{"formula": "Hg2ZnTe3", "sg": "C2", "case": "Li substitutional on Hg, 1 in 8", "xc": "r2SCAN", "substitution energy [eV]": -0.8}
{"formula": "Mo4S5Se3", "sg": "P3m1", "case": "P substitutional on S (site 5 of 5), 1 in 15", "xc": "MACE-MPA-0+D3(BJ) (machine-learned potential)", "substitution energy [eV]": 1.6}
{"formula": "Mo2SSeTe2", "sg": "P3m1", "case": "P substitutional on Te (site 1 of 2), 1 in 8", "xc": "PET-OMAD-S (machine-learned potential)", "remark": "doubtful: it includes the strain energy of another functional's geometry", "substitution energy [eV]": -0.1}
{"formula": "rock-salt LaO", "sg": "Fm-3m", "case": "F substitutional on O, 1 in 16", "xc": "PBE", "remark": "doubtful: it includes the strain energy of another functional's geometry", "substitution energy [eV]": 1.0}
{"formula": "Ba2TiSnO6", "sg": "Fm-3m", "case": "Bi substitutional on Sn, 1 in 4", "xc": "SCAN", "remark": "doubtful: it includes the strain energy of another functional's geometry", "substitution energy [eV]": 3.6}
{"formula": "face-centered cubic Ir", "case": "substitutional Ru atom, 1 in 27", "xc": "PET-OMAD-S (machine-learned potential)", "substitution energy [eV]": -0.1}
{"formula": "TaNbN2", "sg": "P-6m2", "case": "Bi substitutional on Ta, 1 in 9", "xc": "r2SCAN+SOC", "remark": "doubtful: it includes the strain energy of another functional's geometry", "substitution energy [eV]": 7.0}
{"formula": "AuBe", "sg": "P213", "case": "Ga substituting for Au, 1 in 16", "xc": "MACE-MPA-0 (machine-learned potential)", "substitution energy [eV]": 0.5}
{"formula": "beta-Li3PO4", "sg": "Pmn21", "case": "Na substitutional on Li (site 1 of 2), 1 in 12", "xc": "PET-OMat-S (machine-learned potential)", "substitution energy [eV]": 0.7}
{"formula": "GeSi3O8", "sg": "C2", "case": "Ga substitutional on Si (site 1 of 2), 1 in 12", "xc": "PET-OMat-S (machine-learned potential)", "substitution energy [eV]": 4.8}
{"formula": "Ca3GeO", "sg": "Imma", "case": "Sb substitutional on Ge, 1 in 6", "xc": "r2SCAN", "substitution energy [eV]": -0.5}
{"formula": "trirutile Ta2VO6", "case": "Cr substitutional on vanadium, 1 in 4", "xc": "PBEsol", "remark": "not the ground state; doubtful", "substitution energy [eV]": 1.0}